| compound | space group | functional | result |
|---|---|---|---|
| Y4ScSe5 | I4/m | r2SCAN | elastic modulus c16 33.1 GPa |
| CaY2HfAs4 | P2/m | r2SCAN | elastic modulus c44 68.1 GPa; elastic modulus c55 69.3 GPa; elastic modulus c66 57.0 GPa; elastic modulus c15 -21.1 GPa; elastic modulus c25 19.3 GPa; elastic modulus c35 -2.6 GPa |
| Mg2FeIr5B2 | P4/mbm | r2SCAN | elastic modulus c11 375 GPa; elastic modulus c12 174 GPa; elastic modulus c13 147 GPa; elastic modulus c33 469 GPa; elastic modulus c44 123 GPa; elastic modulus c66 115 GPa |
| Zr3Ru3SiP2 | P-62m | r2SCAN | elastic modulus c11 365 GPa; elastic modulus c12 129 GPa; elastic modulus c13 162 GPa; elastic modulus c33 327 GPa; elastic modulus c44 118 GPa |
| CaAg2Zn10 | Fmmm | r2SCAN | elastic modulus c11 126 GPa; elastic modulus c12 52.6 GPa; elastic modulus c13 59.2 GPa; elastic modulus c22 123 GPa; elastic modulus c23 83.6 GPa; elastic modulus c33 102 GPa |
| MgGe(BO3)2 | R-3 | r2SCAN | elastic modulus c15 -1.7 GPa |
| EuTaO4 | P2/c | r2SCAN | elastic modulus c11 294 GPa; elastic modulus c12 96.2 GPa; elastic modulus c13 120 GPa; elastic modulus c22 199 GPa; elastic modulus c23 91.4 GPa; elastic modulus c33 297 GPa |
| RbNaPtP2 | Cmcm | r2SCAN | elastic modulus c11 60.3 GPa; elastic modulus c12 21.9 GPa; elastic modulus c13 9.4 GPa; elastic modulus c22 65.9 GPa; elastic modulus c23 32.1 GPa; elastic modulus c33 42.6 GPa |
| YPd2Au4 | I4/mmm | r2SCAN | elastic modulus c11 184 GPa; elastic modulus c12 141 GPa; elastic modulus c13 101 GPa; elastic modulus c33 221 GPa; elastic modulus c44 25.8 GPa; elastic modulus c66 60.3 GPa |
| C5H11KO8S | P2_1 | r2SCAN+rVV10 | elastic modulus c11 53.8 GPa; elastic modulus c12 20.2 GPa; elastic modulus c13 8.8 GPa; elastic modulus c22 44.1 GPa; elastic modulus c23 15.4 GPa; elastic modulus c33 52.9 GPa |
| Sr2InMoO6 | P2_1/c | r2SCAN+U | elastic modulus c46 0.5 GPa |
| Sc4AlC2Sb | P-6m2 | r2SCAN | elastic modulus c11 195 GPa; elastic modulus c12 63.4 GPa; elastic modulus c13 43.3 GPa; elastic modulus c33 204 GPa; elastic modulus c44 59.0 GPa |
| C2H12FeN10O6 | P-1 | r2SCAN+rVV10 | elastic modulus c24 1.1 GPa; elastic modulus c25 -1.4 GPa; elastic modulus c26 -8.7 GPa; elastic modulus c34 -6.2 GPa; elastic modulus c35 -5.6 GPa; elastic modulus c36 -7.8 GPa |
| SrMn3Al9 | C2/m | r2SCAN | elastic modulus c44 76.3 GPa; elastic modulus c55 60.7 GPa; elastic modulus c66 59.9 GPa; elastic modulus c15 3.7 GPa; elastic modulus c25 -2.1 GPa; elastic modulus c35 -3.8 GPa |
| Cs2LiAsO4 | Cmc21 | r2SCAN | elastic modulus c44 6.9 GPa; elastic modulus c55 9.7 GPa; elastic modulus c66 11.8 GPa |
| Ir2Si | Pnma | r2SCAN | elastic modulus c11 423 GPa; elastic modulus c12 227 GPa; elastic modulus c13 251 GPa; elastic modulus c22 477 GPa; elastic modulus c23 244 GPa; elastic modulus c33 389 GPa |
| CaPtGe | Pnma | r2SCAN | elastic modulus c11 134 GPa; elastic modulus c12 61.9 GPa; elastic modulus c13 67.5 GPa; elastic modulus c22 182 GPa; elastic modulus c23 90.5 GPa; elastic modulus c33 159 GPa |
| Ta2RhSe6 | C2/m | r2SCAN+rVV10 | elastic modulus c44 32.4 GPa; elastic modulus c55 30.7 GPa; elastic modulus c66 23.2 GPa; elastic modulus c15 9.8 GPa; elastic modulus c25 7.0 GPa; elastic modulus c35 24.0 GPa |
| Mg2TiPt9 | P4/mmm | r2SCAN | elastic modulus c11 319 GPa; elastic modulus c12 174 GPa; elastic modulus c13 174 GPa; elastic modulus c33 315 GPa; elastic modulus c44 121 GPa; elastic modulus c66 125 GPa |
| CrFe3Ir4 | I4/mmm | r2SCAN | elastic modulus c11 354 GPa; elastic modulus c12 139 GPa; elastic modulus c13 209 GPa; elastic modulus c33 342 GPa; elastic modulus c44 177 GPa; elastic modulus c66 178 GPa |
| KBe2B3O7 | C2/c | r2SCAN | elastic modulus c46 -3.6 GPa |
| Y4Ni3Zn | Pmm2 | r2SCAN | elastic modulus c44 31.7 GPa; elastic modulus c55 22.5 GPa; elastic modulus c66 32.4 GPa |
| Ta2RhIrSn2 | Pm | r2SCAN | elastic modulus c44 76.2 GPa; elastic modulus c55 76.3 GPa; elastic modulus c66 80.9 GPa; elastic modulus c15 -6.6 GPa; elastic modulus c25 6.6 GPa; elastic modulus c35 0.0 GPa |
| LaSiP3 | P2_1/c | r2SCAN | elastic modulus c11 118 GPa; elastic modulus c12 39.2 GPa; elastic modulus c13 47.2 GPa; elastic modulus c22 104 GPa; elastic modulus c23 37.6 GPa; elastic modulus c33 97.7 GPa |